Simulation summary

Ge5S2SeTe2 (space group I4mm, No. 107); DFT-PBE; density: 5.173 g/cm^3; mean nearest-neighbour distance: 2.614 Å; a-axis lattice constant: 4.068 Å; c-axis length: 29.55 Å; mean distance between the Ge site and its first-shell neighbors: 2.867 Å
Al3V3As8 (space group R3, No. 146); DFT-PBEsol; formation energy: 0.11 eV/atom
InAlO3 (space group Cm, No. 8), -0.8% biaxial strain in the (010) plane; DFT-PBEsol; cell volume per atom: 11.0 Å^3/atom
ilmenite NaSbO3, -1% biaxial strain in the (0001) plane; DFT (LDA) (remark: doubtful); harmonic mean of the directional hole effective masses: 4.583 m₀
Sr2RuSnO6 (space group P4/mmm, No. 123); AM05; DOS within ~0.2 eV of EF: 0.444 states/eV per atom; highest spin magnetic moment among all atomic sites: 0.001 μ_B
YGaAl4N6 (space group Cm, No. 8), +1.5% biaxial strain in the (100) plane; GLLB-SC; CBM effective mass: 0.29 m₀
LuIn3 (space group Pm-3m); SCAN; DOS within ~0.2 eV of EF: 0.405 states/eV per atom
cubic perovskite RbMnF3, +2.4% biaxial strain in the (001) plane; PBEsol+U; highest spin magnetic moment among all atomic sites: 4.645 μ_B